Calculations on a neutral O vacancy in HfZr2O (space group Pnna, orthorhombic) (32-atom supercell) with DFT-PBEsol yield a density of states within about 0.4 eV of the Fermi level of 0.638 states/eV per atom.
Calculations on the (10-10) face of SrMgPt2Si2 (space group P-3m1, trigonal) (thickness t = 11.0 Å) with DFT-HSE06 yield a computed band gap of 0.0 eV.
Calculations on Ir2Co (space group C2/m, monoclinic) with DFT-PBEsol yield a density of states within about 0.2 eV of the Fermi level of 1.173 states/eV per atom, a spin polarisation near the Fermi level of -2.55 % and a largest spin moment on one atom of 1.414 μB.
With DFT-HSE06, we obtain for Ga substituting for Mo in TaMoSi2C4 (space group P3m1) (1 in 4) a substitution energy of 0.2 eV.
With r2SCAN+SOC, we obtain for the (110) surface of RhCu4Zn5 (space group P4/mmm) (4.2 Å film) a work function of 4.6 eV.
With DFT (LDA), we obtain for In2GaP3 (space group P-4m2, tetragonal) a computed widest gap near the Fermi level of 0.590 eV and a computed gap between filled and empty levels of 0.590 eV.
Calculations on a neutral Al vacancy (site 2 of 2) in LiHAlPO5 (space group P-1) (36-atom cell) with DFT (LDA) (remark: doubtful: differences from other cells or methods may come from unequal k-meshes, smearings or other settings) yield a largest spin moment on one atom of 0.375 μB.
With optB88-vdW, we obtain for AgAu3Sn4Sb4 (space group P-43m) a bulk modulus of 64 GPa.
With DFT-PBEsol, we obtain for C substituting for O (site 1 of 3) in Sr2Cu3O5 (space group Cmmm) (10% C) a density of states within about 0.4 eV of the Fermi level of 0.349 states/eV per atom.
Calculations on a (010) slab of silver(II,III) oxide (Ag3O4) (t ≈ 9 Å, outermost O atoms replaced with N) with AM05 yield a density of states within about 0.2 eV of the Fermi level of 0.461 states/eV per atom.
With DFT-HSE06, we obtain for a Zr-on-Ti substitution in TiWRu3Co3 (space group P-4m2, tetragonal) (1 of 4 replaced) a substitution energy of 0.3 eV.
Calculations on CrRh8 (space group I4/mmm, tetragonal) with vdW-DF-C09 (remark: doubtful: it includes the strain energy of another functional's geometry) yield a formation energy of -0.1 eV/atom.
With DFT-HSE06, we obtain for the (11-20) surface of V2Fe (space group P-3m1) (8.1 Å film) (remark: doubtful: it includes the strain energy of another functional's geometry) a surface energy of 3.3 J/m2.
With DFT-r2SCAN, we obtain for V4Au2CN (space group P-3m1, trigonal) a density of states within about 0.2 eV of the Fermi level of 0.618 states/eV per atom.
Calculations on the (11-20) face of Al4PAsSb2 (space group P3m1, trigonal) (thickness t = 4.1 Å) with DFT-r2SCAN yield a surface energy of 0.5 J/m2.
Calculations on L21 ScNi2Al with PBEsol+DMFT yield a largest lasting moment of a d shell in the paramagnet of 0.084 μB, a largest instantaneous moment of a d shell of 1.000 μB and a mass enhancement of the quasiparticles of 1.240.
Calculations on an Ag-on-In substitution (site 2 of 3) in MgLa2Zn3In4 (space group C222, orthorhombic) (1 of 12 replaced) with DFT-r2SCAN yield a density of states within about 0.4 eV of the Fermi level of 0.349 states/eV per atom.
With vdW-DF, we obtain for the (11-20) face of magnesia (MgO) (space group P6_3mc, hexagonal) (thickness t = 4.9 Å) a computed smallest direct gap of 2.739 eV. Experimentally, bulk MgO (rock salt, Fm-3m) has a band gap of 7.7 eV.
With DFT-r2SCAN, we obtain for SmNi2Sb2 (space group P4/nmm, tetragonal) (remark: not the ground state) a density of states within about 0.2 eV of the Fermi level of 1.122 states/eV per atom, a spin polarisation near the Fermi level of 49.93 % and a largest spin moment on one atom of 5.336 μB.
With HISS, we obtain for a two-dimensional crystal of HfZrSSe3 (space group Cm, monoclinic) (1L) a computed smallest direct gap of 1.701 eV.
Calculations on a S-on-N substitution in LaIr2B2N (space group I4/mmm, tetragonal) (1 of 5 replaced) with DFT (LDA) yield a density of states within about 0.4 eV of the Fermi level of 0.171 states/eV per atom.
Calculations on Fe2Ga3 (space group P-3m1, trigonal) with HSEsol yield a magnetic moment of 1.0 μB/atom.
Calculations on monoclinic WO3 (space group P21/c) with DD-r2SCANH yield a computed widest gap near the Fermi level of 3.507 eV and a computed gap between filled and empty levels of 3.507 eV. Measurements on it find a band gap of 2.7 eV (n-type).
With DFT-r2SCAN, we obtain for ordered Sn0.4375Ge0.5625 (space group P3m1, trigonal) a lattice constant a of 4.280 Å and a lattice constant c of 28.32 Å.